DFT-r2SCAN predicts that Er2Cu4P5 (space group I4/mmm) has a V/N of 16 A^3/atom. DFT-PBE gives cesium copper selenide (Cs3Cu4Se4) (space group P2/m) a ΔE_f of -0.6 eV/atom. PET-MAD, on a structure that it relaxed and DFT didn't predicts that the (001) surface of scandium platinum boride (ScPt3B) (space group P4mm) has an E_ads(H) (MLIP relaxation and energy) of -0.37 eV, an energy of adsorption of CH3 from a machine-learning force field (MLFF) at the MLFF-relaxed geometry of 0.42 eV and a difference in adsorption energies (H minus CH3) from geometry optimisation with a machine-learned force field of -0.80 eV. PBEsol gives BN: monolayer hexagonal BN with 1 O added, and 2 B and 1 N removed, structure c94c93 an energy change from the start of -1.74 eV. DFT-PBEsol gives 1.4 µm of Al3GaAs4, doped to 2e16 cm⁻³ an energy relative to the constituent binaries of 3.2 meV atom⁻¹. r²SCAN+rVV10 gives ThCl4 (space group I41/amd) a ΔE_f of -2.6 eV/atom. In the lab, it shows a formation enthalpy of -1186.2 kJ/mol (298 K). r²SCAN+rVV10 gives Tl2Ag2SiS4 (space group Ibam) a mass per unit volume of 6.23 g/cc, a formation energy ΔE_cp relative to the most competing phases of -10 meV atom⁻¹ and a cohesive energy per atom of 3.65 eV/atom. r²SCAN+rVV10 predicts that thallium yttrium copper chloride (Tl2YCuCl6) (space group R3) has a mass per unit volume of 4.79 g/cc, a formation energy ΔE_cp relative to the most competing phases of 53 meV atom⁻¹ and a cohesive energy per atom of 3.79 eV/atom.